crystal; system; method; remark; isotropic hyperfine interaction with the indium-115 nucleus [MHz]; principal value of A(¹¹⁵In) with the smallest magnitude [MHz]; principal value of A(¹¹⁵In) with the second-largest magnitude [MHz]; ¹¹⁵In hyperfine coupling tensor principal component (largest in magnitude) [MHz]
amorphous In-Ga-Zn oxide (In:Ga:Zn = 1:1:4); "In atom (neighbours O at 2.08, 2.09, 2.13, 2.15 and 2.15 Å; nearest metal Zn at 2.88 Å; 4.83 Å from the defect) at an O vacancy (charge +1; the missing O was bonded to 1 In and 2 Zn; nearest metals Zn at 1.6 Å, Zn at 1.7 Å, Zn at 2.7 Å, In at 3.0 Å and In at 3.1 Å)"; DFT-r2SCAN; "not checked against measurements; a learned potential made the glass; it may ionize in a larger cell; this method's Ga and In couplings were 30 to 70% too small in two measured radicals; the isotropic part lacks core polarization; this form is never the stable one in HSE06"; 60.5; 59.6; 59.9; 62.1
underdense amorphous InGaZnO4 of density 4.75 g/cm³; "In atom (neighbours O at 2.07, 2.08, 2.11, 2.12 and 2.22 Å; nearest metal Zn at 3.12 Å; 2.6 Å from the defect) at interstitial H (charge 0; as H on metal; nearest metals In at 2.3 Å, In at 2.5 Å, In at 2.6 Å, Ga at 2.7 Å and In at 2.8 Å)"; DFT-r2SCAN; "a learned potential made the glass; the structure isn't a minimum in HSE06; this method's Ga and In couplings were 30 to 70% too small in two measured radicals; the isotropic part lacks core polarization; this form is never the stable one in HSE06"; -109; -106; -108; -113
amorphous In-Ga-O with In:Ga = 3:1; "In atom (neighbours O at 2.06, 2.11, 2.18, 2.26, 2.31 and 2.57 Å; nearest metal In at 3.08 Å; 4.98 Å from the defect) at an O vacancy (charge +1; the missing O was bonded to 1 In and 2 Ga; nearest metals Ga at 1.7 Å, Ga at 2.2 Å, In at 2.2 Å, In at 3.2 Å and Ga at 3.2 Å)"; DFT-r2SCAN; "not checked against measurements; a learned potential made the glass; this method's Ga and In couplings were 30 to 70% too small in two measured radicals; the isotropic part lacks core polarization; this form is never the stable one in HSE06"; 112; 109; 110; 116
amorphous In-Ga-O with In:Ga = 1:1; "In atom (neighbours O at 2.13, 2.13, 2.21, 2.21 and 2.30 Å; nearest metal Ga at 3.12 Å; 4.55 Å from the defect) at an O vacancy (charge +1; the missing O was bonded to 3 Ga; nearest metals Ga at 1.8 Å, Ga at 2.5 Å, Ga at 2.7 Å, In at 3.0 Å and Ga at 3.3 Å)"; DFT-r2SCAN; "not checked against measurements; a learned potential made the glass; it may ionize in a larger cell; this method's Ga and In couplings were 30 to 70% too small in two measured radicals; the isotropic part lacks core polarization; this form is never the stable one in HSE06"; 142; 141; 141; 144
amorphous oxide with a metal composition of In:Ga:Zn = 2:3:1; "In atom (neighbours O at 2.04, 2.04, 2.05 and 2.07 Å; nearest metal Zn at 3.21 Å; 3.02 Å from the defect) at an O vacancy (charge +1; the missing O was bonded to 2 In and 1 Ga; nearest metals In at 2.3 Å, In at 2.4 Å, Ga at 2.9 Å, In at 3.0 Å and Zn at 3.4 Å)"; DFT-r2SCAN; "not checked against measurements; a learned potential made the glass; it may ionize in a larger cell; this method's Ga and In couplings were 30 to 70% too small in two measured radicals; the isotropic part lacks core polarization; this form is never the stable one in HSE06"; 185; 183; 184; 187
amorphous oxide with a metal composition of In:Ga:Zn = 1:3:2; "In atom (neighbours O at 2.07, 2.15, 2.21, 2.23 and 2.24 Å; nearest metal Zn at 3.16 Å; 5.44 Å from the defect) at an O vacancy (charge +1; the missing O was bonded to 1 In, 1 Ga and 1 Zn; nearest metals In at 2.3 Å, Zn at 2.3 Å, Ga at 2.6 Å, Zn at 3.2 Å and Ga at 3.6 Å)"; DFT-r2SCAN; "not checked against measurements; a learned potential made the glass; it may ionize in a larger cell; this method's Ga and In couplings were 30 to 70% too small in two measured radicals; the isotropic part lacks core polarization; this form is never the stable one in HSE06"; 106; 105; 106; 107
amorphous oxide with a metal composition of In:Ga:Zn = 1:1:2; "In atom (neighbours O at 2.05, 2.15, 2.15, 2.26, 2.31 and 2.36 Å; nearest metal Zn at 3.02 Å; 5.19 Å from the defect) at an O vacancy (charge +1; the missing O was bonded to 1 In and 2 Zn; nearest metals Zn at 1.9 Å, In at 2.0 Å, Zn at 2.4 Å, Zn at 2.8 Å and In at 3.4 Å)"; LAK on r2SCAN geometries; "not checked against measurements; a learned potential made the glass; the isotropic part lacks core polarization; this form is never the stable one in HSE06"; 119; 116; 116; 125
amorphous oxide with a metal composition of In:Ga:Zn = 3:1:1; "In atom (neighbours O at 2.07, 2.17, 2.18, 2.19 and 2.40 Å; H at 1.91 Å; nearest metal Zn at 3.05 Å; 1.91 Å from the defect) at interstitial H (charge 0; as H on metal; nearest metals In at 1.9 Å, Ga at 2.0 Å, Zn at 2.4 Å, In at 3.5 Å and Zn at 3.6 Å)"; LAK on r2SCAN geometries; "a learned potential made the glass; the structure isn't a minimum in HSE06; the isotropic part lacks core polarization; this form is never the stable one in HSE06"; -244; -208; -259; -264
amorphous In-Zn oxide (In:Zn = 1:2); "In atom (neighbours O at 2.11, 2.14, 2.16, 2.20, 2.22 and 2.28 Å; nearest metal Zn at 2.92 Å; 2.82 Å from the defect) at interstitial H (charge 0; as H on metal; nearest metals Zn at 1.7 Å, In at 2.0 Å, Zn at 2.3 Å, In at 2.8 Å and In at 2.9 Å)"; HSE06 on r2SCAN geometries; "a learned potential made the glass; the structure isn't a minimum in HSE06; this method's Ga and In couplings were 30 to 70% too small in two measured radicals; the isotropic part lacks core polarization; this form is never the stable one in HSE06"; -43.8; -43.2; -43.6; -44.6
amorphous oxide with a metal composition of In:Ga:Zn = 5:1:3; "In atom (neighbours O at 2.07, 2.17, 2.17, 2.17 and 2.29 Å; nearest metal Zn at 3.19 Å; 4.63 Å from the defect) at an O vacancy (charge +1; the missing O was bonded to 4 In; nearest metals In at 2.0 Å, In at 2.4 Å, In at 2.6 Å, In at 2.6 Å and Zn at 3.3 Å)"; DFT-r2SCAN; "not checked against measurements; a learned potential made the glass; it may ionize in a larger cell; this method's Ga and In couplings were 30 to 70% too small in two measured radicals; the isotropic part lacks core polarization"; 158; 154; 155; 165
amorphous oxide with a metal composition of In:Ga:Zn = 2:1:2; "In atom (neighbours O at 2.04, 2.13, 2.14, 2.17 and 2.33 Å; nearest metal Ga at 3.22 Å; 5.02 Å from the defect) at an O vacancy (charge +1; the missing O was bonded to 1 In and 2 Ga; nearest metals Ga at 1.7 Å, Ga at 1.9 Å, In at 2.6 Å, Ga at 3.1 Å and Zn at 3.4 Å)"; HSE06 on r2SCAN geometries; "not checked against measurements; a learned potential made the glass; this method's Ga and In couplings were 30 to 70% too small in two measured radicals; the isotropic part lacks core polarization; this form is never the stable one in HSE06"; 56.8; 53.4; 53.4; 63.5
amorphous In-Zn oxide (In:Zn = 5:1); "In atom (neighbours O at 2.08, 2.12, 2.19, 2.19, 2.22 and 2.29 Å; nearest metal In at 3.01 Å; 4.08 Å from the defect) at interstitial H (charge 0; as H on metal; nearest metals In at 2.0 Å, In at 2.1 Å, Zn at 3.1 Å, In at 3.2 Å and In at 3.5 Å)"; LAK on r2SCAN geometries; "a learned potential made the glass; the structure isn't a minimum in HSE06; the isotropic part lacks core polarization; this form is never the stable one in HSE06"; -74.0; -63.2; -78.2; -80.5
amorphous In-Zn-O with In:Zn = 1:5; "In atom (neighbours O at 2.11, 2.13, 2.19 and 2.19 Å; nearest metal Zn at 3.05 Å; 1.94 Å from the defect) with the most spin in its sphere at an O vacancy (charge +1; the missing O was bonded to 3 In; nearest metals In at 1.9 Å, In at 2.2 Å, In at 2.9 Å, Zn at 3.1 Å and Zn at 3.2 Å)"; DFT-r2SCAN; "not checked against measurements; a learned potential made the glass; it may ionize in a larger cell; this method's Ga and In couplings were 30 to 70% too small in two measured radicals; the isotropic part lacks core polarization; this form is never the stable one in HSE06"; 1814; 1763; 1770; 1910
amorphous oxide with a metal composition of In:Ga:Zn = 1:4:1; "In atom (neighbours O at 2.13, 2.29, 2.31 and 2.32 Å; nearest metal Ga at 3.14 Å; 1.23 Å from the defect) with the most spin in its sphere at an O vacancy (charge +1; the missing O was bonded to 1 In and 2 Ga; nearest metals In at 1.2 Å, Ga at 2.6 Å, Ga at 3.1 Å, Ga at 3.3 Å and Zn at 3.4 Å)"; HSE06 on r2SCAN geometries; "not checked against measurements; a learned potential made the glass; this method's Ga and In couplings were 30 to 70% too small in two measured radicals; the isotropic part lacks core polarization; this form is never the stable one in HSE06"; 8652; 8568; 8575; 8813
amorphous oxide with a metal composition of In:Ga:Zn = 4:2:3; "In atom (neighbours O at 2.04, 2.13, 2.14 and 2.15 Å; nearest metal Ga at 2.90 Å; 1.95 Å from the defect) at an O vacancy (charge +1; the missing O was bonded to 1 In, 1 Ga and 1 Zn; nearest metals Ga at 1.7 Å, In at 2.0 Å, Zn at 2.3 Å, In at 3.2 Å and Zn at 3.4 Å)"; DFT-r2SCAN; "not checked against measurements; a learned potential made the glass; this method's Ga and In couplings were 30 to 70% too small in two measured radicals; the isotropic part lacks core polarization; this form is never the stable one in HSE06"; 683; 633; 636; 778
amorphous oxide with a metal composition of In:Ga:Zn = 3:2:1; "In atom (neighbours O at 2.03, 2.05, 2.17, 2.21, 2.32 and 2.47 Å; nearest metal In at 3.07 Å; 4.85 Å from the defect) at an O vacancy holding two H (charge +1; as H2; the missing O was bonded to 2 In, 1 Ga and 1 Zn; nearest metals Ga at 2.0 Å, Zn at 2.6 Å, In at 2.8 Å, In at 3.1 Å and In at 3.6 Å)"; DFT-r2SCAN; "not checked against measurements; a learned potential made the glass; it may ionize in a larger cell; this method's Ga and In couplings were 30 to 70% too small in two measured radicals; the isotropic part lacks core polarization; this form is never the stable one in HSE06"; 203; 201; 201; 208
amorphous In-Zn oxide (In:Zn = 1:1); "In atom (neighbours O at 2.13, 2.14, 2.16, 2.20, 2.31 and 2.43 Å; nearest metal Zn at 3.11 Å; 4.53 Å from the defect) at an O vacancy (charge +1; the missing O was bonded to 3 In and 1 Zn; nearest metals In at 2.1 Å, In at 2.5 Å, Zn at 2.6 Å, In at 2.9 Å and Zn at 3.4 Å)"; DFT-r2SCAN; "not checked against measurements; a learned potential made the glass; it may ionize in a larger cell; this method's Ga and In couplings were 30 to 70% too small in two measured radicals; the isotropic part lacks core polarization; this form is never the stable one in HSE06"; 98.0; 95.0; 96.0; 103
amorphous oxide with a metal composition of In:Ga:Zn = 1:3:6; "In atom (neighbours O at 2.07, 2.11, 2.20, 2.21, 2.26 and 2.32 Å; nearest metal Ga at 2.94 Å; 3.72 Å from the defect) at an O vacancy (charge +1; the missing O was bonded to 2 Ga and 1 Zn; nearest metals Ga at 1.5 Å, Ga at 1.6 Å, Zn at 3.0 Å, Zn at 3.1 Å and Zn at 3.5 Å)"; LAK on r2SCAN geometries; "not checked against measurements; a learned potential made the glass; the isotropic part lacks core polarization; this form is never the stable one in HSE06"; 44.9; 43.2; 43.6; 47.9
amorphous oxide with a metal composition of In:Ga:Zn = 2:1:1; "In atom (neighbours O at 2.11, 2.14, 2.17, 2.23, 2.24 and 2.33 Å; nearest metal Ga at 3.21 Å; 4.48 Å from the defect) at an O vacancy (charge +1; the missing O was bonded to 3 In and 1 Ga; nearest metals In at 1.9 Å, Ga at 2.2 Å, In at 2.7 Å, In at 3.4 Å and In at 3.6 Å)"; LAK on r2SCAN geometries; "not checked against measurements; a learned potential made the glass; the isotropic part lacks core polarization; this form is never the stable one in HSE06"; 31.7; 30.0; 30.5; 34.6
amorphous In-Ga-O with In:Ga = 1:2; "In atom (neighbours O at 2.07, 2.09, 2.11, 2.18 and 2.44 Å; nearest metal Ga at 3.12 Å; 2.35 Å from the defect) at an O vacancy (charge +1; the missing O was bonded to 2 In and 1 Ga; nearest metals Ga at 1.7 Å, In at 2.0 Å, In at 2.3 Å, Ga at 3.4 Å and Ga at 3.4 Å)"; HSE06 on r2SCAN geometries; "not checked against measurements; a learned potential made the glass; this method's Ga and In couplings were 30 to 70% too small in two measured radicals; the isotropic part lacks core polarization; this form is never the stable one in HSE06"; 102; 97.0; 99.0; 112
amorphous oxide with a metal composition of In:Ga:Zn = 2:1:3; "In atom (neighbours O at 2.04, 2.11, 2.12, 2.15 and 2.26 Å; nearest metal Ga at 2.93 Å; 4.78 Å from the defect) at an O vacancy (charge +1; the missing O was bonded to 2 In and 1 Zn; nearest metals In at 2.1 Å, In at 2.3 Å, Zn at 2.3 Å, In at 3.0 Å and In at 3.2 Å)"; DFT-r2SCAN; "not checked against measurements; a learned potential made the glass; this method's Ga and In couplings were 30 to 70% too small in two measured radicals; the isotropic part lacks core polarization; this form is never the stable one in HSE06"; 130; 127; 127; 137
amorphous oxide with a metal composition of In:Ga:Zn = 5:1:6; "In atom (neighbours O at 2.07, 2.07, 2.08 and 2.15 Å; nearest metal In at 3.11 Å; 2.02 Å from the defect) at an O vacancy (charge +1; the missing O was bonded to 2 In and 2 Zn; nearest metals Zn at 2.0 Å, In at 2.0 Å, In at 2.1 Å, Zn at 2.2 Å and Zn at 3.1 Å)"; DFT-r2SCAN; "not checked against measurements; a learned potential made the glass; it may ionize in a larger cell; this method's Ga and In couplings were 30 to 70% too small in two measured radicals; the isotropic part lacks core polarization; this form is never the stable one in HSE06"; 315; 302; 303; 340